Computed values

| Formula | Space group | Functional | Result |
|---|---|---|---|
| Ti7In | Fm-3m | PET-MAD-S 1.6 (machine-learned potential) | shear modulus (Hill average) 50.43 GPa; Young's modulus (Hill average) 129.8 GPa; elastic constant C11 139.9 GPa; elastic constant C12 82.05 GPa; elastic constant C44 73.18 GPa; Poisson's ratio (Hill average) 0.286 |
| NiGeF6 | R-3 | MACE-MPA-0 (machine-learned potential) | shear modulus (Hill average) 39.04 GPa; Young's modulus (Hill average) 84.38 GPa; Poisson's ratio (Hill average) 0.081; longitudinal speed of sound in a polycrystal 4.493 km/s; transverse speed of sound in a polycrystal 3.035 km/s; elastic Debye temperature 430.5 K |
| NaRbK2OI2 | I4mm | PBEsol | shear modulus (Hill average) 6.72 GPa; Young's modulus (Hill average) 17.55 GPa; elastic constant C11 31.44 GPa; elastic constant C12 6.00 GPa; elastic constant C13 8.17 GPa |
| Sr4O3F2 | C2/m | PET-OMAD-S (machine-learned potential) | shear modulus (Hill average) 31.43 GPa; Young's modulus (Hill average) 81.23 GPa; Poisson's ratio (Hill average) 0.292; longitudinal speed of sound in a polycrystal 4.967 km/s; transverse speed of sound in a polycrystal 2.692 km/s; elastic Debye temperature 337.7 K |